First-principles data

| compound | space group | case | functional | remark | result |
|---|---|---|---|---|---|
| Cu3Al | Pmmn | with the a axis shorter than b | PBEsol + Boltzmann transport | the same calculation in r2SCAN missed its lab check | electron-phonon resistivity at 295 K along [100] 3.47 μΩ·cm; ρph along the b axis at 295 K 5.17 μΩ·cm; electron-phonon resistivity at 295 K along [001] 5.16 μΩ·cm; phonon-limited electrical resistivity at 295 K, averaged over directions 4.44 μΩ·cm |
| L12 LaSn₃ | Pm-3m, No. 221 | - | RPBE + Boltzmann transport | the same calculation in r2SCAN missed its lab check; the lattice has imaginary phonons at 295 K in one or more functionals | electron-phonon resistivity ρe-ph at T = 295 K 24.1 μΩ·cm; electron-phonon resistivity ρe-ph at T = 373 K 30.4 μΩ·cm; electron-phonon resistivity ρe-ph at T = 673 K 54.0 μΩ·cm |